DFT results

## LaScPtNiZn4 (Amm2)
r2SCAN+rVV10 results
formation energy: -0.51 eV per atom

## strontium nickel hydride Sr2NiH4 (I4/mmm, No. 139)
PBEsol results
formation energy: -0.41 eV per atom

## intermetallic U2NiAgSn2 (P-6m2, No. 187)
r2SCAN results
formation energy: -0.18 eV per atom

## lanthanum manganese palladium nitride La4MnPdN4 (Cmmm, No. 65)
LDA results
remark: doubtful: it includes the strain energy of another functional's geometry
formation energy: -1.26 eV per atom